{"formula": "intermediate in the aqueous oxidation of the Si-H bond of Si(AsH2)(SiH3)(OH)-H (a cluster model of silicon with arsenic) by H2O2", "case": "3 further explicit waters, etchant at 1 mol/L, multistep oxidation; at this point: adduct", "xc": "ωB97M-V/SMD//B3LYP-D4", "Si-H Wiberg bond order (bond to the leaving group)": 0.86, "central Si atomic charge (IAO) [e]": 0.97, "partial charge on the leaving hydrogen from intrinsic atomic orbital analysis [e]": -0.20}
{"formula": "Ru5 cluster on Ir(111)", "case": "lowest-lying isomer found, unreacted with the support", "xc": "PBEsol", "remark": "the same calculation in r2SCAN+rVV10 missed its lab check", "energy gain per atom on clustering of isolated adatoms (positive if clustering is favourable) [eV]": 0.82, "detachment energy of one atom to an isolated adatom [eV]": 1.08, "formation energy per atom relative to the bulk metal [eV]": 1.27, "binding energy per atom relative to free atoms (positive = bound) [eV]": 6.50, "binding energy relative to separate adsorbed clusters of 3 and 2 atoms (positive if bound) [eV]": 1.39}
{"formula": "second intermediate of Si-Ge bond breaking in the aqueous etching of SiGe by HF (modeled with the SiH(SiH3)2-GeH3 cluster)", "case": "3 further explicit waters, etchant at 1 mol/L, associative path; at this point: with the bond broken and a new group on the center", "xc": "ωB97M-V/SMD//B3LYP-D4", "Si-Ge Wiberg bond order (bond to the leaving group)": 0.07, "central Si atomic charge (IAO) [e]": 0.68, "partial charge on the leaving germanium from intrinsic atomic orbital analysis [e]": -0.28, "Wiberg bond order of the new Si–F bond": 0.54}
{"formula": "electron-induced fragmentation of gas-phase BeBr into Br⁺, a neutral beryllium atom and 2 outgoing electrons", "xc": "B2GP-PLYP-D3(BJ)//ωB97X-D3(BJ)", "remark": "not checked against measurements", "reaction threshold energy from thermochemistry at 0 K [eV]": 14.92}
{"formula": "amorphous phase of In-Ga-Zn-O with 1:3:6 cation stoichiometry", "case": "13 O atoms (those within 4 Å of the defect) at an O vacancy holding one H (charge -1; as H on metal; the missing O was bonded to 2 Ga and 1 Zn; nearest metals Ga at 1.8 Å, Zn at 2.0 Å, Ga at 2.4 Å, Zn at 2.5 Å and Zn at 3.1 Å)", "xc": "r²SCAN", "remark": "not checked against measurements; a learned potential made the glass; it may ionize in a larger cell; metals trap two of the electrons, and in HSE06 such forms are almost never as stable as charge +1; without the cell's charged background, about 0.2 eV higher per unit of positive charge", "initial-state ⟨EB(defect) − EB(no defect)⟩ for the O 1s level of the same atoms [eV]": -0.07}
{"formula": "Si(111):H (1 H per top Si)", "case": "etch step (*Si)SiI3 + HCl(g) → *SiH + SiI3Cl(g) (HCl breaking the last Si-Si back bond), computational cell spanning 1.15 nm² in the surface plane", "xc": "rev-vdW-DF2//r2SCAN+rVV10", "remark": "r2SCAN+rVV10 missed its lab check on barriers; a lower path may exist", "activation energy from the adsorbed state [eV]": 2.16, "E(TS) − E(separated reactants) [eV]": 1.92, "reverse barrier height measured from the adsorbed product state [eV]": 2.60, "overall barrier height (greatest energy of any state above any preceding one, desorption steps included) [eV]": 2.16}
{"formula": "initially clean Al(111) after adsorption of 1.2 I atoms per nm²", "case": "reaction HI(g) → I(surface) + 1/2 H2(g), simulation cell with a 0.83 nm² cross-section parallel to the surface", "xc": "RPBE//r2SCAN+rVV10", "remark": "r2SCAN+rVV10 missed its lab check", "mean reaction energy between zero coverage and this coverage [eV]": -1.00}
{"formula": "AlLi", "sg": "#227", "case": "Li_Al-V_Al pair", "xc": "r²SCAN", "remark": "not checked against measurements; its lowest form is Li vacancy plus 2 × Li on Al's site", "binding energy (Li vacancy and 2 × Li on Al's site, isolated defects minus complex) [eV]": -0.46}
{"formula": "a-InGaZnO4 cooled at a rate of 3 × 10¹² K/s", "case": "O atom (neighbours Ga at 1.83 Å (which has 4 O), Ga at 1.87 Å (3 O), In at 2.19 Å (5 O); 3.03 Å from the defect) at an O vacancy (charge +1; the missing O was bonded to 1 In, 1 Ga and 1 Zn; nearest metals Ga at 1.9 Å, In at 2.1 Å, Zn at 2.2 Å, Ga at 3.6 Å and Ga at 3.7 Å)", "xc": "LAK on r2SCAN geometries", "remark": "a learned potential made the glass; this form is never the stable one in HSE06", "spin-up minus spin-down s-electron count in the atomic PAW sphere [electrons]": 0.006, "on-site p spin magnetisation within the PAW radius [electrons]": 0.052}
{"formula": "BiLa2O2", "sg": "#139", "case": "r2SCAN-optimized geometry", "xc": "PBEsol + Boltzmann transport with a constant mean free path", "remark": "the same calculation in r2SCAN missed its lab check; so anisotropic that a polycrystal's value can lie far from the mean; numerically unsure, as it hardly conducts in one direction", "Hall carrier concentration nH at 295 K (from the magnitude of the mean RH) [×10²² cm⁻³]": 1.69}
{"formula": "Ti(CH3C(CH3)O) adsorbed on Al-terminated Al3Ti(110)", "xc": "rev-vdW-DF2", "shortest adsorbate-surface Ti-Ti bond length [Å]": 2.44, "minimum adsorbate–surface Ti–Al distance [Å]": 2.71, "minimum adsorbate–surface C–Al distance [Å]": 2.26, "minimum adsorbate–surface O–Al distance [Å]": 1.92, "r_max(Ti–C), adsorbate-internal bonds [Å]": 2.56, "maximum C-C bond length within the adsorbate [Å]": 1.53}
{"formula": "interstitial O in amorphous In-Ga oxide (In:Ga = 1:2)", "case": "at a site where it rests at charge 0 as a peroxide ion, with O bonded to Ga at 1.90 Å, Ga at 2.05 Å, and O bonded to Ga at 1.97 Å, Ga at 2.01 Å, Fermi level at the conduction band minimum, against ½O2", "xc": "r²SCAN", "remark": "a learned potential made the glass; not checked against measurements, and a related check on crystals missed; a single hole may be bound too weakly; one site in one model", "ΔEf (charge -1) [eV]": 0.20}
{"formula": "Mo(110) surface with a 1/2 ML (2×1) oxygen overlayer in threefold sites", "case": "surface Mo atom (bonded to O and 10 Mo, and to O and Mo of the adsorbate; 1.3 Å below the adsorbate-free surface's top heavy atom) beside intact adsorbed MoO2Cl2, areal coverage of 0.89 per square nanometer", "xc": "r2SCAN ΔSCF on r2SCAN+rVV10 geometries", "remark": "its lab check passed, but had no case like this; partly dissociated, with a bond stretched by over 18%", "Mo 3d5/2 binding energy (referenced to the Fermi level, calibrated to one measured line) [eV]": 227.93, "binding energy offset of the molybdenum 3d5/2 photoemission peak from the substrate's own peak [eV]": 0.03, "Mo 3d5/2 XPS shift due to initial-state effects, measured from the substrate's own peak [eV]": 0.05, "final-state (screening) contribution to the Mo 3d5/2 binding energy shift from the substrate line [eV]": -0.02}
{"formula": "cleavage of the BH(NH3)–H bond in gas-phase BH2(NH3)", "xc": "PBE0-D3(BJ)//ωB97X-D3(BJ)", "remark": "not checked against measurements; a ground state's spin is unsure", "BDE at 0 K [eV]": 4.31}
{"formula": "gaseous RuCp(allyl)(CO)", "case": "name: (allyl)(carbonyl)(cyclopentadienyl)ruthenium", "xc": "binary-encounter-Bethe (BEB) theory on Hartree-Fock orbitals with an ωB97M-V threshold", "remark": "not checked against measurements; Hartree-Fock's electronic state may differ from DFT's", "total electron-impact ionization cross section at 8 eV [Å²]": 0.0670, "total electron-impact ionization cross section at 10 eV [Å²]": 0.642, "total electron-impact ionization cross section at 12 eV [Å²]": 1.92, "total electron-impact ionization cross section at 15 eV [Å²]": 4.24, "total electron-impact ionization cross section at 20 eV [Å²]": 9.17, "total electron-impact ionization cross section at 30 eV [Å²]": 17.0}
{"formula": "Al2O3", "sg": "#167", "case": "decohesion at a (01-12) layer of interstitial hydrogen atoms, corundum-structured, H coverage of the cleavage plane 2 per primitive (1×1) cell or 8.2 nm⁻², uncharged cell, cleaved at a 1.35 Å gap between atomic layers, O as the outer layer of each face", "xc": "r²SCAN", "remark": "not checked against measurements; may depend on the slab's thickness", "change in relaxed ideal work of fracture per H atom (energy at the new surface minus that in the bulk, negative if embrittling) [eV]": -1.72, "relaxed (W_sep − W_sep,pure)/W_sep,pure [%]": -57.5, "Griffith work of fracture after relaxation (both fracture surfaces together) [J/m^2]": 1.673}